{"compound": "AB-type thermal ALD of Mo on Mo(110) (A = Mo(CH2CHCH2)Cp(CO)2, B = H2O2)", "system": "doses: 10 Pa for 2 s then 100 Pa for 10 s, with 5 s purges", "method": "a mean-field microkinetic model on r²SCAN+rVV10//rev-vdW-DF2 (worse than guessing on published processes)", "remark": "this model missed its lab check; the precursor already loosens a ligand as it lands; the model has no sink for the precursor's carbon, so any that stays limits growth; saturation is unsure, as dense layers rebuild the surface; no growth of Mo, with solid MoO2 favoured; that may be false, as this functional puts deposition too far uphill", "net Mo growth per cycle (100 °C) [atoms/nm²]": 0.00}